Calculated properties

Calculations on Pt6Ge2Si in P-62m with optPBE-vdW yield a heat of formation of -0.40 eV/atom. With r2SCAN+D3(BJ), we obtain for orthorhombic InGa2AlAs4 (indium gallium aluminum arsenide) in #25 (+1.6% biaxial strain in the (001) plane) a calculated minimum vertical band gap of 0.976 eV. With vdW-DF-cx, we obtain for La2AuAg3 in Pmm2 (at 1 GPa) a cell volume per atom of 22.8 A^3/atom. Calculations on Ca3MnC4 in C2/m with HSEsol yield a calculated electronic band gap of 0.00 eV.